GaAs with C doping at a level of 10^15.5 cm⁻³ (growth conditions: 550 °C, anion share 0.6); HSE (33% exact exchange) defect and phase energies with PBEsol corrections in mass action; supersaturation Δμ 1.43 eV